First-principles data

InNi2U2 (space group P4/mbm, no. 127) / r²SCAN+SOC / magnetization M: 0.72 μ_B/atom
2H-SSeW / r²SCAN+rVV10 / mass density: 8.508 g/cm3 / average nearest-neighbor distance ⟨dNN⟩: 2.461 Å / a-axis lattice constant: 3.256 Å / unit cell dimension c: 12.54 Å / mean bond length between the W site and its 6 nearest neighbours: 2.485 Å
gamma-Ni2O4Si, under an applied pressure of 5 GPa / PBEsol / magnetization M: 0.57 μ_B/atom
Cu3Nb (space group Pm-3m, no. 221) / MACE-MPA-0 (machine-learned potential) / lowest zone-center optical phonon frequency (negative if imaginary): 74.99 cm⁻¹